Calculated properties

| Compound | Case | Method | Remark | Result |
|---|---|---|---|---|
| reaction Ir(EtCp)(chd)* → Ir(chd)* + (EtCp)* on Ir(111) precovered with 1.2 (EtCp) per nm² | 1.61 nm² cell, chd: 1,3-cyclohexadiene | harmonic transition-state theory on RPBE//rev-vdW-DF2 | any barrier to entering the layer is left out; DFT didn't follow the whole path; the saddle is mainly another motion than the bond's breaking; may be too fast, as any rise to the separated fragments isn't counted | log10 of the reactive sticking probability at 300 °C, assuming no blocking by the layer -27.5 |
| amorphous In-Ga-Zn oxide (In:Ga:Zn = 1:1:2) | O atom (bonded to 2 In, 1 Ga and 1 Zn; to 2 In and 2 Zn without the defect; 3.55 Å from the defect) at interstitial H (charge -1; as a hydroxyl; nearest metals Zn at 2.4 Å, Zn at 2.5 Å, In at 2.7 Å, Zn at 2.8 Å and Zn at 3.3 Å) | r2SCAN meta-GGA | not checked against measurements; a learned potential made the glass; metals trap two of the electrons, and in HSE06 such forms are almost never as stable as charge +1; includes a lasting rearrangement of the glass; without the cell's charged background, about 0.2 eV higher per unit of positive charge; with the core hole its sign may differ | initial-state O 1s binding energy relative to the average for oxygen in the defect-free film -0.20 eV; O 1s binding energy shift in the initial-state approximation, relative to the same atom without the defect -0.07 eV |